First-principles data

LuTa$_{2}$VB$_{8}$ in P6/mmm
functional: r2SCAN meta-GGA
bulk modulus B: 271 GPa

GdIr in Pm$\bar{3}$m
functional: r2SCAN meta-GGA
bulk modulus B: 130 GPa

LiF in P63/mmc
functional: r2SCAN meta-GGA
bulk modulus B: 77 GPa
experiment: LiF (Fm-3m): bulk modulus = 66.5 GPa (isothermal, static compression)

MoGaGe in P3212
functional: r2SCAN meta-GGA
bulk modulus B: 175 GPa

TmFeNi$_{3}$B$_{4}$ in Pmm2
functional: DFT (PBE)
bulk modulus B: 218 GPa

Sr$_{2}$HoWO$_{6}$ in C2/m
functional: r2SCAN+U
bulk modulus B: 153 GPa

Li2CN2 in I4/mmm
functional: r2SCAN+rVV10
bulk modulus B: 54 GPa

Li$_{4}$ScRhSn$_{2}$ in R3m
functional: r2SCAN meta-GGA
bulk modulus B: 58 GPa

CaNb$_{2}$B$_{6}$ in P6/mmm
functional: DFT (PBE)
bulk modulus B: 228 GPa

YRh3B2 in P6/mmm
functional: r2SCAN meta-GGA
bulk modulus B: 226 GPa

V$_{7}$O$_{3}$ in C2/m, NSP calculation
functional: r2SCAN meta-GGA
bulk modulus B: 241 GPa

O1-NiO$_{2}$ in P$\bar{3}$m1
functional: r2SCAN+rVV10
bulk modulus B: 86 GPa

A15 V$_{3}$Sn, NSP calculation
functional: r2SCAN meta-GGA
bulk modulus B: 175 GPa

Cr$_{6}$IrSi in Pm$\bar{3}$
functional: DFT (PBE)
bulk modulus B: 262 GPa

Ti$_{2}$CO$_{2}$ in P$\bar{3}$m1
functional: r2SCAN+rVV10
bulk modulus B: 109 GPa

NaLuF$_{4}$ in P3
functional: r2SCAN meta-GGA
bulk modulus B: 91 GPa

NbSb in P6$_{3}$/mmc
functional: DFT (PBE)
bulk modulus B: 124 GPa

α-ThSi$_{2}$
functional: r2SCAN meta-GGA
bulk modulus B: 111 GPa

La$_{2}$GeAs in Cmcm
functional: r2SCAN meta-GGA
bulk modulus B: 66 GPa

BaSrOs$_{2}$O$_{6}$ in P4/mmm
functional: r2SCAN meta-GGA
bulk modulus B: 199 GPa

CsUOCl$_{4}$ in P4/m
functional: r2SCAN meta-GGA
bulk modulus B: 20 GPa

szmikite (MnSO$_{4}$·H$_{2}$O)
functional: r2SCAN+U
bulk modulus B: 47 GPa

Ba$_{2}$WCu$_{2}$P$_{4}$ in P4$_{2}$/nnm
functional: r2SCAN meta-GGA
bulk modulus B: 63 GPa

GdB$_{2}$ in P6/mmm
functional: DFT (PBE)
bulk modulus B: 147 GPa

OsSiSe in P2$_{1}$/c
functional: r2SCAN meta-GGA
bulk modulus B: 166 GPa

TiPt$_{2}$Zn in I4/mmm
functional: r2SCAN meta-GGA
bulk modulus B: 214 GPa

Na$_{2}$PdH$_{4}$ in I4/mmm
functional: DFT (PBE)
bulk modulus B: 22 GPa

beta-YF3-type LuF$_{3}$, NSP calculation
functional: r2SCAN meta-GGA
bulk modulus B: 80 GPa

CoNi2Be7 in P4/mmm
functional: r2SCAN meta-GGA
bulk modulus B: 164 GPa

TaVB$_{2}$ in Amm2
functional: r2SCAN meta-GGA
bulk modulus B: 291 GPa

KBaAu$_{2}$Sb$_{2}$ in P$\bar{3}$m1
functional: r2SCAN+rVV10
bulk modulus B: 40 GPa

UGeSe in P4/nmm
functional: r2SCAN meta-GGA
bulk modulus B: 81 GPa